r²SCAN+U run on NiAsO3 (P-31m), temperature: 300 finished: share of the heat-carrying phonons' scattering that is by four-phonon collisions at 300 K by the Boltzmann equation in r2SCAN+U = 3.0 %, free path beyond which half of the heat is carried at 300 K by the Boltzmann equation in r2SCAN+U = 88.3 nm